Calculated properties

[PBEsol] Al2GaB2P5 (No. 160): polycrystalline transverse sound velocity = 4.552 km s⁻¹, elastic-constant Debye temperature T_D = 588.9 K
[PBEsol] La2Al3Si (Pmm2): polycrystalline transverse sound velocity = 3.452 km s⁻¹, elastic-constant Debye temperature T_D = 396.5 K
[EAM (force field)] Cu3AuAg (C2/c): polycrystalline transverse sound velocity = 1.449 km s⁻¹, elastic-constant Debye temperature T_D = 201.6 K
[PET-OMat-S (machine-learned potential)] Ni6Rh3ScY2 (No. 12): polycrystalline transverse sound velocity = 2.561 km s⁻¹, elastic-constant Debye temperature T_D = 349.7 K
[r2SCAN] CsBr (No. 160): polycrystalline transverse sound velocity = 1.162 km s⁻¹, elastic-constant Debye temperature T_D = 106.1 K; vs observed: CsBr (CsCl structure, Pm-3m): Debye temperature = 123 K (298 K, from Debye-Waller factors, X-ray/neutron diffraction or Mossbauer); CsBr (CsCl type, Pm-3m): transverse speed of sound = 1.408 km/s (single crystal, 298 K, Hill average of single-crystal constants, ultrasonic pulse)
[MACE-MPA-0 (machine-learned potential)] Mn3FeNi2Al6 (Cmmm): polycrystalline transverse sound velocity = 3.589 km s⁻¹, elastic-constant Debye temperature T_D = 511.3 K
[PBEsol] ZrLi2K2Se4 (No. 21): polycrystalline transverse sound velocity = 1.457 km s⁻¹, elastic-constant Debye temperature T_D = 160.5 K
[PBEsol] SrSe3 (No. 7): polycrystalline transverse sound velocity = 1.609 km s⁻¹, elastic-constant Debye temperature T_D = 178.3 K
[PBEsol] RbVOBr3Cl (P1): polycrystalline transverse sound velocity = 1.122 km s⁻¹, elastic-constant Debye temperature T_D = 123.1 K
[SevenNet-l3i5 (machine-learned potential)] Hf2ZrN4 (C2/m): polycrystalline transverse sound velocity = 3.334 km s⁻¹, elastic-constant Debye temperature T_D = 463.5 K
[PET-OMat-S (machine-learned potential)] ordered ScTe1.75Se0.25 (No. 8): polycrystalline transverse sound velocity = 1.982 km s⁻¹, elastic-constant Debye temperature T_D = 220.4 K
[SevenNet-0 (machine-learned potential)] Zn3MgSTe3 (No. 25): polycrystalline transverse sound velocity = 1.749 km s⁻¹, elastic-constant Debye temperature T_D = 193.0 K
[PBEsol] SnPbMg2S4 (No. 10): polycrystalline transverse sound velocity = 2.673 km s⁻¹, elastic-constant Debye temperature T_D = 320.4 K
[SevenNet-0 (machine-learned potential)] GaAl2PO7 (No. 8): polycrystalline transverse sound velocity = 4.266 km s⁻¹, elastic-constant Debye temperature T_D = 643.4 K
[PBEsol] ordered Si0.5Ge0.125Sn0.375 (No. 3): polycrystalline transverse sound velocity = 2.937 km s⁻¹, elastic-constant Debye temperature T_D = 330.8 K
[PBEsol] Bi2Sb4O8S (P-1): polycrystalline transverse sound velocity = 1.752 km s⁻¹, elastic-constant Debye temperature T_D = 220.7 K
[MACE-MPA-0 (machine-learned potential)] ZnAlGa2Fe8 (No. 2): polycrystalline transverse sound velocity = 2.919 km s⁻¹, elastic-constant Debye temperature T_D = 419.8 K
[Stillinger-Weber (force field)] Cd4Zn2Te5Se (No. 8): polycrystalline transverse sound velocity = 1.934 km s⁻¹, elastic-constant Debye temperature T_D = 205.0 K
[PET-OMat-S (machine-learned potential)] Nb2Ta2Hf4SiGe3 (No. 5): polycrystalline transverse sound velocity = 2.513 km s⁻¹, elastic-constant Debye temperature T_D = 317.0 K
[r2SCAN] Si2S3O (No. 5): polycrystalline transverse sound velocity = 3.407 km s⁻¹, elastic-constant Debye temperature T_D = 408.0 K
[PBEsol] AlGa2AsSeS2 (No. 8): polycrystalline transverse sound velocity = 2.503 km s⁻¹, elastic-constant Debye temperature T_D = 292.8 K
[PET-MAD-S 1.6 (machine-learned potential)] VHf3C4 (No. 221): polycrystalline transverse sound velocity = 3.934 km s⁻¹, elastic-constant Debye temperature T_D = 570.0 K
[optB88-vdW] KTlZn2F6 (Fm-3m): polycrystalline transverse sound velocity = 2.516 km s⁻¹, elastic-constant Debye temperature T_D = 346.0 K
[PET-OMAD-S (machine-learned potential)] ordered Pt5Si0.5Ge0.5 (No. 2) (remark: doubtful: it relaxed to a cell whose proportions differ from the given one's by over 8%): polycrystalline transverse sound velocity = 1.704 km s⁻¹, elastic-constant Debye temperature T_D = 233.2 K
[PBEsol] monoclinic ZrO2 (P21/c): polycrystalline transverse sound velocity = 3.934 km s⁻¹, elastic-constant Debye temperature T_D = 576.0 K; vs observed: ZrO2 (phase not stated): transverse speed of sound = 3660 m/s, or 3.66 km/s (ceramic, sample density 5.70 g/cm3)
[PET-OMat-S+D3(BJ) (machine-learned potential)] Cd2Zn2SSe2Te (No. 38): polycrystalline transverse sound velocity = 1.883 km s⁻¹, elastic-constant Debye temperature T_D = 212.2 K
[PET-MAD-S 1.6 (machine-learned potential)] Ra2Ba3SrSe6 (Cm): polycrystalline transverse sound velocity = 2.087 km s⁻¹, elastic-constant Debye temperature T_D = 207.4 K
[PBEsol] Pb3CaF8 (No. 221): polycrystalline transverse sound velocity = 1.977 km s⁻¹, elastic-constant Debye temperature T_D = 261.9 K
[PET-MAD-S 1.6 (machine-learned potential)] Ti2HfTe3H6 (No. 8): polycrystalline transverse sound velocity = 2.208 km s⁻¹, elastic-constant Debye temperature T_D = 311.5 K
[PBEsol] Sn2SrSbAs (No. 12): polycrystalline transverse sound velocity = 2.181 km s⁻¹, elastic-constant Debye temperature T_D = 233.2 K
[PBEsol+D3] ordered InP0.75As0.25 (No. 156): polycrystalline transverse sound velocity = 2.436 km s⁻¹, elastic-constant Debye temperature T_D = 273.8 K
[PET-OMat-S+D3(BJ) (machine-learned potential)] CsRb3Br8 (Cm): polycrystalline transverse sound velocity = 0.957 km s⁻¹, elastic-constant Debye temperature T_D = 92.28 K